We ran r2SCAN+rVV10 on ruthenium (10-10) surface, bare before adsorption, with 13.1 × 10¹⁴ S atoms/cm² adsorbed (0.92 nm² cell) (remark: a rebuilt layer, which a real surface needn't reach; from a provisional projection; r2SCAN+rVV10's magnetism here may be an artefact) and found that its mean ICOHP per S-Ru bond, added S with 3 Ru neighbors is -3.24 eV and its mean sulfur–ruthenium bond order (ICOBI) for added sulfur bound to 3 Ru is 0.55.